Computed values

Calculations on an interstitial F atom adjacent to Sn at a substitutional site in c-silicon (charge 0, spin 1/2, about Cs symmetry, nucleus: Si with 4 Si at 2.33 to 2.36 Å, 5.42 Å from the atom with the most spin, mean of 2 alike) with HSE06 (remark: this charge is never the stable one; probably depends on the cell's size; the isotropic part lacks core polarization) yield a smallest-magnitude principal value of the ²⁹Si hyperfine tensor of -36.7 MHz, a median-magnitude eigenvalue of A(²⁹Si) of -37.0 MHz and a ²⁹Si principal hyperfine coupling constant of largest magnitude of -42.1 MHz.